DFT results

1. otherwise clean Si(001)-2×1, reaction SiH2Cl* → SiH2* + Cl* (decomposition of an adsorbed fragment; the group's Cl moves to a surface Si atom that is three or more bonds from its site, and its Si atom bonds to a surface Si atom that is two bonds from its site) at the two atoms of one dimer (Ge-SiH2Cl and Ge-Cl), 2.36 nm² cell: transition-state theory on rev-vdW-DF2//r2SCAN+rVV10 (remark: r2SCAN+rVV10 missed its lab check on barriers; a state with two lone dangling bonds may have a lower, spin-polarized form) log10 of the rate constant of crossing the barrier in s⁻¹ (400 °C) 7.9, log10 of the rate constant of crossing the barrier in s⁻¹ (600 °C) 8.8, log10 of the rate constant of crossing the barrier in s⁻¹ (800 °C) 9.3, log10 of the rate constant of crossing the barrier in s⁻¹ (1000 °C) 9.7
2. GaN (space group P63mc, No. 186), WZ, isotropic in-plane tensile strain in (10-10), out-of-plane σ_zz = 0: DFT-r2SCAN (remark: past the first instability in r2SCAN) mean in-plane true stress (at 14% biaxial strain) 33.2 GPa, mean in-plane true stress (at 16% biaxial strain) 33.6 GPa, mean in-plane true stress (at 18% biaxial strain) 33.1 GPa, mean in-plane true stress (at 20% biaxial strain) 31.2 GPa